According to EAM (force field), Pt2Ni2Ti (#12) has a transverse wave speed cT in a polycrystalline solid of 1.905 km/s and a Debye characteristic temperature from elastic data of 268.8 K.

According to PET-MAD-S 1.6 (machine-learned potential), Sn5PbS6 (#12) has a formation energy of -0.47 eV atom⁻¹.